DFT results

Q: What does DFT-HSE06 give for Pb$_2$Rh$_2$U (I4/mmm, #139)?
A: The formation enthalpy is -0.3 eV per atom.

Task: estimate the DFT-PBEsol result for PuTl$_3$ (Pm-3m, #221) (+4.5% biaxial strain in the (111) plane) (remark: doubtful).
Answer: E(ε) − E(0) 31.65 meV atom⁻¹

Q: What does OFR2 give for CaCoSb$_2$ (P4/nmm, #129) (at 6 GPa)?
A: The net spin moment is 0.1 Bohr magnetons per atom.

Q: What does SCAN0 give for Ga$_2$SeSi (I-42d, #122)?
A: The calculated energy gap is 2.6 eV.

Task: estimate the DFT-PBEsol result for LaNiO6Br (P312) (remark: not the ground state; without LO-TO splitting).
Answer: highest Γ-point phonon frequency 628 cm-1

Q: What does r2SCAN+rVV10 give for CN$_3$Nb$_3$Ti (R3m, #160) (-4.5% biaxial strain in the (10-10) plane)?
A: The calculated energy gap is 0.0 eV.

Q: What does SevenNet-l3i5 (machine-learned potential) give for Ca$_6$OTl$_2$ (Fm-3m, #225)?
A: The lowest optical-branch frequency at the BZ center (negative for an imaginary mode) is 29.03 cm-1.

Q: What does DFT-r2SCAN give for CsTe$_4$TlY$_2$ (P-6m2, #187) (+1.2% biaxial strain in the (0001) plane)?
A: The hole effective mass (harmonic mean over directions) is 0.661 mₑ, the E(ε) − E(0) is 1.837 meV atom⁻¹ and the mean in-plane stress (negative in compression) is 0.671 GPa.

Task: estimate the DFT-HSE06 result for Mg$_2$O$_6$PbZr (R3, #146) (on the lattice of Mg2ZrSnO6).
Answer: calculated min. direct gap 4.281 eV

Q: What does DFT (LDA) give for Mo$_2$S$_6$Ti (Cm, #8) (+2% biaxial strain in the (100) plane, other dimensions held)?
A: The density of states within about 0.2 eV of the Fermi energy is 0.412 states/eV per atom.

Task: estimate the PET-OMat-S (machine-learned potential) result for As$_3$Lu$_6$P$_2$Sb (Cm, #8) (remark: without LO-TO splitting).
Answer: highest Γ-point phonon frequency 285 cm-1

Q: What does HSE06+D3 give for ordered Bi$_2$Se$_{1.5}$Te$_{1.5}$ (R3m, #160) (+0.8% uniaxial strain along [11-20])?
A: The avg. transverse strain ε$_T$ is -0.251 %.

Q: What does optB88-vdW give for AlCuV (I4mm, #107)?
A: The density of states within about 0.2 eV of the Fermi energy is 0.544 states/eV per atom and the Fermi velocity averaged over the Fermi surface is 3.295 10⁵ m/s.

Task: estimate the DFT-HSE06 result for Au$_2$KP (I-42d, #122) (+0.75% biaxial strain in the (001) plane) (remark: doubtful).
Answer: average electron effective mass 0.20 mₑ

Task: estimate the DFT (LDA) result for VWZn (P3m1, #156).
Answer: cell volume per atom 14 Å^3/atom

Q: What does TPSSh give for Rb2SbSeCl5 (I4mm) (+1.12% shear strain between [110] and [001])?
A: The calculated energy gap is 1.1 eV.